DFT results

[RuF3(OH)(H2O)2] (solvent: water), octahedral, triplet | ωB97M-V/SMD//B3LYP-D4 with no outer waters | minimum Ru–F Wiberg bond order 0.52 | highest Wiberg bond index (WBI) between Ru and F 0.57 | Wiberg bond index (WBI) between Ru and the hydroxo ligand 0.80 | min. Ru–O(aqua) Wiberg bond order (WBO) 0.26 | maximum ruthenium–water bond order (Wiberg) 0.33
aqueous [RuF4(H2O)2]²⁻, octahedral, singlet | ωB97M-V/SMD//B3LYP-D4 with no outer waters | minimum Ru–F Wiberg bond order 0.29 | highest Wiberg bond index (WBI) between Ru and F 0.30 | Wiberg index of the ruthenium–water bond 0.25